First-principles data

## Pb₂ZrSe₄ in No. 55
the study of doping limits (r2SCAN+rVV10, against HSE06's band edges) results
n-type doping limit below the conduction-band bottom: 0.056 eV

## 10H-ZnS in No. 186
the study of doping limits (r2SCAN, against HSE06's band edges) results
n-type doping limit below the conduction-band bottom: 0.15 eV
p-type doping limit above the valence-band top: -0.32 eV
higher doping limit: 0.15 eV

## OsPS in No. 14
the study of doping limits (r2SCAN+rVV10, against HSE06's band edges) results
n-type doping limit below the conduction-band bottom: 0.48 eV
p-type doping limit above the valence-band top: 0.52 eV

## wurtzite-stannite Cu₂HgSiS₄
the study of doping limits (r2SCAN+rVV10, against HSE06's band edges) results
n-type doping limit below the conduction-band bottom: 0.733 eV
p-type doping limit above the valence-band top: 0.14 eV

## Cu2BeGeTe4 in I-4
the study of doping limits (r2SCAN+rVV10, against HSE06's band edges) results
n-type doping limit below the conduction-band bottom: 0.23 eV
p-type doping limit above the valence-band top: -0.18 eV

## Mg4Te3Se in P-4m2
the study of doping limits (r2SCAN+rVV10, against HSE06's band edges) results
n-type doping limit below the conduction-band bottom: -0.35 eV
p-type doping limit above the valence-band top: 0.33 eV

## Mg4CdS5 in R3m
the study of doping limits (r2SCAN, against HSE06's band edges) results
n-type doping limit below the conduction-band bottom: -0.092 eV
p-type doping limit above the valence-band top: 0.11 eV

## AgCuAl₂Te₄ in No. 82
the study of doping limits (r2SCAN, against HSE06's band edges) results
n-type doping limit below the conduction-band bottom: 1.15 eV
p-type doping limit above the valence-band top: -0.16 eV

## CuHg2AlTe4 in Pmn21
the study of doping limits (r2SCAN, against HSE06's band edges) results
n-type doping limit below the conduction-band bottom: 0.26 eV
p-type doping limit above the valence-band top: 0.08 eV
lower doping limit: 0.08 eV

## MgAl₂SiN₄ in No. 121
the study of doping limits (r2SCAN+rVV10, against HSE06's band edges) results
n-type doping limit below the conduction-band bottom: -0.02 eV
p-type doping limit above the valence-band top: 1.93 eV
higher doping limit: 1.93 eV

## Mg2SnS4 in Pnma
the study of doping limits (r2SCAN, against HSE06's band edges) results
n-type doping limit below the conduction-band bottom: 0.547 eV
p-type doping limit above the valence-band top: 0.95 eV

## NaAg₃TiSe₄ in No. 215
the study of doping limits (r2SCAN+rVV10, against HSE06's band edges) results
n-type doping limit below the conduction-band bottom: 1.07 eV
p-type doping limit above the valence-band top: -0.09 eV
lower doping limit: -0.09 eV

## CsNdTe2 in R-3m
the study of doping limits (r2SCAN+rVV10, against HSE06's band edges) results
n-type doping limit below the conduction-band bottom: -0.91 eV
p-type doping limit above the valence-band top: -0.44 eV
lower doping limit: -0.91 eV

## Ba2SiS4 in Pnma
the study of doping limits (r2SCAN, against HSE06's band edges) results
n-type doping limit below the conduction-band bottom: 1.38 eV

## La₃Ga₅O₁₂ in No. 230
the study of doping limits (r2SCAN, against HSE06's band edges) results
n-type doping limit below the conduction-band bottom: 0.09 eV
p-type doping limit above the valence-band top: 0.98 eV

## monoclinic Y₄Al₂O₉
the study of doping limits (r2SCAN, against HSE06's band edges) results
n-type doping limit below the conduction-band bottom: 0.64 eV
p-type doping limit above the valence-band top: 1.39 eV

## CdIn4P4Se in R3m
the study of doping limits (r2SCAN, against HSE06's band edges) results
n-type doping limit below the conduction-band bottom: -0.20 eV
p-type doping limit above the valence-band top: 0.48 eV

## scheelite SmVO₄
the study of doping limits (r2SCAN, against HSE06's band edges) results
n-type doping limit below the conduction-band bottom: -0.30 eV
p-type doping limit above the valence-band top: 1.28 eV

## NaInO₂ in No. 166
the study of doping limits (r2SCAN, against HSE06's band edges) results
n-type doping limit below the conduction-band bottom: -0.71 eV
p-type doping limit above the valence-band top: 0.80 eV

## Ag₂PdPt₃S₈ in No. 10
the study of doping limits (r2SCAN+rVV10, against HSE06's band edges) results
n-type doping limit below the conduction-band bottom: -0.52 eV
p-type doping limit above the valence-band top: -0.04 eV

## CdP₂ in No. 33
the study of doping limits (r2SCAN, against HSE06's band edges) results
n-type doping limit below the conduction-band bottom: -0.05 eV
p-type doping limit above the valence-band top: -0.36 eV

## TiS₃ in No. 11
the study of doping limits (r2SCAN+rVV10, against HSE06's band edges) results
n-type doping limit below the conduction-band bottom: -0.94 eV
p-type doping limit above the valence-band top: -0.74 eV
lower doping limit: -0.94 eV

## NbCoSn in F-43m
the study of doping limits (r2SCAN+rVV10, against HSE06's band edges) results
n-type doping limit below the conduction-band bottom: -0.38 eV
p-type doping limit above the valence-band top: 0.20 eV

## LiCuZrTe₃ in No. 62
the study of doping limits (r2SCAN, against HSE06's band edges) results
n-type doping limit below the conduction-band bottom: 0.43 eV

## Mg₃BeSe₄ in No. 121
the study of doping limits (r2SCAN, against HSE06's band edges) results
n-type doping limit below the conduction-band bottom: 0.26 eV
p-type doping limit above the valence-band top: 0.20 eV
higher doping limit: 0.26 eV

## CaZn₂P₂ in No. 164
the study of doping limits (r2SCAN, against HSE06's band edges) results
n-type doping limit below the conduction-band bottom: 0.119 eV
p-type doping limit above the valence-band top: -0.78 eV

## Cu2InGaSe4 in I-42m
the study of doping limits (r2SCAN, against HSE06's band edges) results
n-type doping limit below the conduction-band bottom: -0.10 eV
p-type doping limit above the valence-band top: -0.24 eV

## Ca₅P₈ in No. 12
the study of doping limits (r2SCAN, against HSE06's band edges) results
n-type doping limit below the conduction-band bottom: -0.232 eV
p-type doping limit above the valence-band top: -0.08 eV

## SrAlSiN3 in P21
the study of doping limits (r2SCAN, against HSE06's band edges) results
n-type doping limit below the conduction-band bottom: 1.53 eV
p-type doping limit above the valence-band top: 0.81 eV
higher doping limit: 1.53 eV

## ordered BeSe₀.₅S₀.₅ in No. 115
the study of doping limits (r2SCAN, against HSE06's band edges) results
n-type doping limit below the conduction-band bottom: 0.02 eV
p-type doping limit above the valence-band top: -0.48 eV
lower doping limit: -0.48 eV

## ordered Hg₀.₅Cd₀.₅Te in No. 115
the study of doping limits (r2SCAN+rVV10, against HSE06's band edges) results
n-type doping limit below the conduction-band bottom: -0.30 eV
p-type doping limit above the valence-band top: -0.21 eV
lower doping limit: -0.30 eV

## Bi₂SiSe₄ in No. 166
the study of doping limits (r2SCAN+rVV10, against HSE06's band edges) results
n-type doping limit below the conduction-band bottom: 0.964 eV
p-type doping limit above the valence-band top: 1.73 eV